Crystal & Symmetry & Case & Functional & Shortest Ga–O bond length, q = +1 [angstrom] & Distance of the Ga atom from the lattice site, charge +1 [angstrom] & Shortest Ga–O bond length, q = -1 [angstrom] & Distance of the Ga atom from the lattice site, charge -1 [angstrom] \\
\hline
ordered inverse spinel dizinc stannate & No. 91 & gallium on the tin site (Ga$_{Sn}$) & HSE & 1.92 & 0.30 & 1.95 & 0.01 \\